compound, system, theory, remark, "ΔE_seg (bulk W substitutional reference, negative = exothermic segregation) [eV]"
Cl at the Σ11 (113)[1-10] symmetric tilt grain boundary in bcc W, "substituting on the most compressed W site, one solute atom per 1.00 nm²", r²SCAN, this method missed its lab check; the solute relaxes over 1 Å off that site, -2.75